Simulation summary

formula & case & method & remark & net W atom uptake per ALD cycle at 100 °C [atoms/nm²] & net W atom uptake per ALD cycle at 200 °C [atoms/nm²] & net W atom uptake per ALD cycle at 300 °C [atoms/nm²] & net W atom uptake per ALD cycle at 400 °C [atoms/nm²] \\
\hline
thermal ALD of tungsten films on W(110) from WOCl₄, with H₂ as the second reactant & doses: 10 Pa for 2 s then 100 Pa for 10 s, with 5 s purges & a mean-field microkinetic model on r2SCAN+rVV10//rev-vdW-DF2 (worse than guessing on published processes) & this model missed its lab check; depends on steps whose barriers are unknown; no growth of W; that may be false, as this functional puts deposition too far uphill & 0.00 & 0.00 & 0.00 & 0.12 \\